Task: estimate the PBEsol result for Pb₈Sn₈Se₄SbTe₁₁ in R3m, #160.
Answer: computed gap between filled and empty levels 0.000 eV

Q: What does r2SCAN+rVV10 give for a neutral missing silicon atom (v_Si) (site 4 of 9) in ordered Sn₀.₄₃₇₅Si₀.₅₆₂₅ in Cm, #8 (48-atom supercell)?
A: The computed gap between filled and empty levels is 0.000 eV.

Q: What does B1WC give for ordered Sn₀.₁₂₅Ge₀.₈₁₂₅Si₀.₀₆₂₅ in P3m1, #156 (remark: doubtful)?
A: The computed gap between filled and empty levels is 0.121 eV.

Q: What does LDA give for bismuth substituting for copper (Bi_Cu) in Cu₂CdSiS₄ in Pmn2₁, #31 (dopant: Bi, 25%)?
A: The computed gap between filled and empty levels is 0.151 eV.

Q: What does PBEsol give for a neutral missing tin atom (v_Sn) in SnGeSi₄N₈ in I4̄, #82 (56-atom supercell)?
A: The computed gap between filled and empty levels is 0.112 eV.

Q: What does optPBE-vdW give for bismuth substituting for tellurium (Bi_Te) (site 1 of 3) in In₈Te₃Se₄S in Pm, #6 (site fraction 1/6)?
A: The computed gap between filled and empty levels is 0.000 eV.

Q: What does rev-vdW-DF2 give for a neutral Se-on-Pt antisite (site 2 of 5) in Pt5S4Se6 in P3m1 (60-atom cell)?
A: The computed gap between filled and empty levels is 0.000 eV.

Task: estimate the AM05 result for molybdenum substituting for gallium (Mo_Ga) in 3R-copper gallium oxide (dopant: Mo, 14.3%).
Answer: computed gap between filled and empty levels 0.056 eV

Q: What does vdW-DF3-opt1 give for a neutral missing phosphorus atom (v_P) (site 4 of 5) in In₆Al₂P₅Sb₃ in Pm, #6 (32-atom supercell)?
A: The computed gap between filled and empty levels is 0.000 eV.

Task: estimate the r2SCAN0 result for erbium substituting for gadolinium (Er_Gd) (site 2 of 2) in gadolinium(III) oxide in Ia3̄, #206 (site fraction 1/16).
Answer: computed gap between filled and empty levels 6.060 eV, net spin moment of the cell 108 μB and largest spin moment on one atom 6.897 μB

Task: estimate the PBEsol result for a neutral missing gallium atom (v_Ga) (site 7 of 8) in a sheet of Ga₄Te₂SeS (32-atom supercell).
Answer: computed gap between filled and empty levels 0.000 eV

Task: estimate the TM result for silicon substituting for boron (Si_B) in CsB₃H₃ in Fm3̄m, #225 (site fraction 1/24) (remark: doubtful: the cell's symmetry or starting geometry may have kept it from a lower structure).
Answer: computed gap between filled and empty levels 0.000 eV

Q: What does HSE06 give for titanium substituting for bismuth (Ti_Bi) in Bi₂MoO₆ in P4₂/mnm, #136 (site fraction 1/8)?
A: The computed gap between filled and empty levels is 1.035 eV, the net spin moment of the cell is 1 μB and the largest spin moment on one atom is 0.552 μB.

Task: estimate the HSEsol result for a neutral missing oxygen atom (v_O) (site 4 of 5) in Ba₂OsHO₆ in Cm, #8 (30-atom supercell) (remark: not the ground state).
Answer: computed gap between filled and empty levels 1.186 eV, net spin moment of the cell 5 μB and largest spin moment on one atom 1.232 μB

Q: What does r2SCAN+rVV10 give for Ge16SnSe15 in Cm?
A: The computed gap between filled and empty levels is 0.182 eV.

Q: What does r2SCAN+D3(BJ)-ATM give for a neutral missing nitrogen atom (v_N) (site 1 of 2) in Ga₆N₂P₃As in P3m1, #156 (36-atom supercell)?
A: The computed gap between filled and empty levels is 0.000 eV.